Simulation summary

| formula | space group | case | method | remark | result |
|---|---|---|---|---|---|
| Fr2PdF5 | P4/mmm | -1% biaxial strain in the (001) plane | GGA-PBEsol | - | density of states within about 0.2 eV of the Fermi energy 0.072 states/eV per atom; elastic strain energy 1.028 meV atom⁻¹; mean in-plane stress σ_∥ (positive = tensile) -0.390 GPa |
| NaRbLa₂O₄ | P6̄m2 | - | GGA-PBEsol | doubtful: the cell is unstable against strain in DFT | elastic stiffness coefficient c11 150.5 GPa; elastic stiffness coefficient c12 74.65 GPa; elastic stiffness coefficient c13 27.06 GPa; elastic stiffness coefficient c33 103.3 GPa; elastic stiffness coefficient c44 -7.18 GPa |
| ZrTiCo2 | Fm-3m | - | r2SCAN+SOC | - | magnetic moment per atom 0.46 μB per atom |
| VTa2NiSi4 | Pmm2 | at 3 GPa | HSE12s | - | cell volume per atom 13.7 Å³ per atom |
| C6HI2N3O6 | C2 | - | rVV10 | - | cell volume per atom 14.9 Å³ per atom |
| YAgSn | P6₃mc | +1.2% biaxial strain in the (0001) plane | GGA-PBEsol | - | cell volume per atom 23.3 Å³ per atom |
| Nd2Ni4AlSi3 | P-4m2 | - | GGA-PBEsol | - | magnetic moment per atom 0.66 μB per atom |
| LaCuPb | P6₃mc | - | r²SCAN | - | cell volume per atom 25.4 Å³ per atom |